Simulation summary

According to DFT-PBEsol, SnTi2PbO6 (Amm2) (-1% uniaxial strain parallel to [100]) (remark: doubtful) has an electron band mass of 1.11 m₀.
At the rev-vdW-DF2 level, C26H20N2O4Se4 (C2/c) shows an electron band mass of 2.38 m₀.
At the DFT (LDA) level, iodine trichloride (P-1) (at a pressure of 0.5 GPa) shows an electron band mass of 0.61 m₀.
According to DFT (LDA), AuBa2S2Br (R-3m) has an electron band mass of 0.62 m₀.
At the DFT-PBEsol level, MoNb2O8 (Cmm2) (+3% (001) biaxial strain, out-of-plane dimension fixed) shows an electron band mass of 0.72 m₀.
According to DFT-r2SCAN, Al2GaP2As (P3m1) has an electron band mass of 0.40 m₀.
At the DFT-HSE06 level, MgIn2Se4 (P-42m) shows an electron band mass of 0.17 m₀.
According to DFT-r2SCAN, PbV2O6 (P-31m) (remark: doubtful) has an electron band mass of 2.02 m₀.
At the TASK level, NaFeAlH6 (P312) (+1.5% biaxial strain in the (0001) plane) shows an electron band mass of 1.14 m₀.
According to AM05, ZnNiC4N4 (P42/mcm) (remark: doubtful) has an electron band mass of 1.87 m₀.
According to DFT-PBEsol, Zn2TlI5 (C2) (remark: doubtful) has an electron band mass of 0.64 m₀.
According to DFT-r2SCAN, ZnPdY2O6 (R-3) has an electron band mass of 2.22 m₀.
At the mBJ level, ordered Ga0.4Al0.6As0.2Sb0.8 (Cm) (-1% uniaxial strain parallel to [010]) (remark: doubtful) shows an electron band mass of 0.19 m₀.
At the GAM level, nitrogen (P-1) (-0.75% uniaxial strain parallel to [010]) shows an electron band mass of 1.35 m₀.
At the rVV10 level, ordered NbReS3.5Te0.5 (Pm) (+0.5% uniaxial strain parallel to [010]) (remark: doubtful: two programs disagree under rVV10) shows an electron band mass of 1.93 m₀.
According to DFT-PBEsol, CdCaAs (C2/m) has an electron band mass of 0.27 m₀.
According to WC, CuMgRbTe2 (I-4m2) has an electron band mass of 0.16 m₀.
At the DFT-r2SCAN level, MgHF (Pmn21) (remark: doubtful) shows an electron band mass of 0.75 m₀.
At the DFT-PBEsol level, sodium gallate (R-3m) (lattice parameters set to AgGaO2 values) shows an electron band mass of 0.26 m₀.
At the DFT-PBEsol level, a freestanding sheet of ordered In0.75Ga0.25Te (uniaxial strain εxx = -1.5%, x ∥ shortest lattice vector) (remark: doubtful) shows an electron band mass of 0.27 m₀.
According to DFT-r2SCAN, ordered In0.2Al0.8P0.8Sb0.2 (R3m) (biaxially strained by +1% in the (0001) plane) has an electron band mass of 0.36 m₀.
At the DFT-PBEsol level, Sr2CdO3 (C2/m) shows an electron band mass of 0.29 m₀.
At the DFT (LDA) level, C19H14F6N2 (P-1) (at 1.5 GPa) (remark: doubtful) shows an electron band mass of 7.89 m₀.
At the rev-vdW-DF2 level, zirconium trisulfide (Cmcm) (+0.5% uniaxial strain parallel to [001]) shows an electron band mass of 0.76 m₀.
According to mBJ, ZrPbSc2O6 (R3) (remark: doubtful) has an electron band mass of 2.43 m₀.
According to DFT (LDA), Hg2PdK2Cl8 (C2/m) (biaxially strained by +3% in the (100) plane) (remark: doubtful: it relaxed to a cell whose proportions differ from the given one's by over 8%) has an electron band mass of 2.06 m₀.
According to DFT-PBEsol, CsB3S5 (P1) has an electron band mass of 1.05 m₀.
According to TM, Mg2Al2Se5 (P-3m1) (+3% shear strain between [1-100] and [0001]) has an electron band mass of 0.21 m₀.
At the DFT-r2SCAN level, rhombohedral potassium niobate (R3m) (shear strain of +1.5% between the [11-20] and [1-100] directions) shows an electron band mass of 0.71 m₀.
At the DFT-HSE06 level, strontium pyroantimonate (C2/m) shows an electron band mass of 0.49 m₀.
At the DFT-PBEsol level, Al2Ga2Sc3N7 (R3m) (-1.2% uniaxial strain parallel to [11-20]) (remark: doubtful) shows an electron band mass of 0.37 m₀.
At the LMBJ level, ordered NaSe0.5S0.5 (P63mc) (biaxially strained by +0.8% in the (10-10) plane) shows an electron band mass of 0.61 m₀.